rVV10 run on orthorhombic C₆H₁₅Cl₃CuN₂O in Pna2₁, at 1 GPa finished: largest O–ligand distance in the first coordination shell = 1.001 angstrom, dilatation ΔV/V = -4.370 %
HSE06 run on orthorhombic Bi₂WO₆ in Aea2 finished: largest O–ligand distance in the first coordination shell = 2.782 angstrom
r2SCAN run on orthorhombic Ti₈SnGeN₄O₂ in Imm2, biaxially strained by -2.4% in the (001) plane finished: largest O–ligand distance in the first coordination shell = 2.261 angstrom, out-of-plane strain normal to (001) = 1.861 %
PBEsol run on monoclinic PdPtBi₂O₈ in P2/m, biaxially strained by +1% in the (100) plane finished: largest O–ligand distance in the first coordination shell = 2.380 angstrom, out-of-plane strain normal to (100) = -1.429 %
r2SCAN run on monoclinic Al₂Ti₂O₇ in C2/c, [001] axis strained uniaxially by +1.5% finished: largest O–ligand distance in the first coordination shell = 1.950 angstrom, mean lateral strain ε_lat = 0.019 %
r2SCAN run on monoclinic In₂O₃ in C2/m, at 10 GPa finished: largest O–ligand distance in the first coordination shell = 2.346 angstrom, dilatation ΔV/V = -4.922 %
PBEsol run on Mg3ZnO4 in Pmmm, +2% biaxial strain in the (100) plane finished: largest O–ligand distance in the first coordination shell = 2.155 angstrom, out-of-plane strain normal to (100) = -0.988 %
HSE06 run on B-Ta₂O₅, biaxially strained by -1% in the (100) plane finished: largest O–ligand distance in the first coordination shell = 2.133 angstrom, out-of-plane strain normal to (100) = 0.500 %
HSE06+D3 run on orthorhombic CO₂ in Pbcn finished: largest O–ligand distance in the first coordination shell = 1.162 angstrom
r2SCAN+D3(BJ) run on monoclinic C₂₂H₁₄N₂O₂S in C2/c, biaxially strained by +0.8% in the (100) plane finished: largest O–ligand distance in the first coordination shell = 1.434 angstrom, out-of-plane strain normal to (100) = -0.308 %
r2SCAN run on LaTaN2O in Fmmm, -1.5% uniaxial strain along [100] finished: largest O–ligand distance in the first coordination shell = 2.015 angstrom, mean lateral strain ε_lat = 0.313 %
r2SCAN run on monoclinic TiSi₂O₆ in C2, [010] axis strained uniaxially by +1.2% finished: largest O–ligand distance in the first coordination shell = 1.810 angstrom
r2SCAN run on RuO2 in C2/m, +0.5% biaxial strain in the (001) plane finished: largest O–ligand distance in the first coordination shell = 2.001 angstrom, out-of-plane strain normal to (001) = -0.772 %
rVV10 run on triclinic C₁₁H₁₇NO₃ in P1, at 4 GPa finished: largest O–ligand distance in the first coordination shell = 1.449 angstrom, dilatation ΔV/V = -16.18 %
r2SCAN run on orthorhombic Bi₃NbO₇ in C222₁, biaxially strained by +1.6% in the (010) plane finished: largest O–ligand distance in the first coordination shell = 2.480 angstrom, out-of-plane strain normal to (010) = -1.391 %
HSE06 run on SrPbHf2O6 in Imm2 finished: largest O–ligand distance in the first coordination shell = 2.084 angstrom